Simulation summary

optB88-vdW gives Y6Ag4AlGa (I4/mmm, no. 139) (remark: doubtful: it includes the strain energy of another functional's geometry) an energy of mixing from Y3Ag2Al and Y3Ag2Ga in the P4/mmm structure of 3.402 meV/atom.